Computed values

crystal  space group  method  result
Nb2S3I4  C2  r2SCAN+D4  G 6 GPa; Young modulus 14 GPa
Na4CdP2  C2  r2SCAN+rVV10  energy relative to the most stable decomposition products 13 meV per atom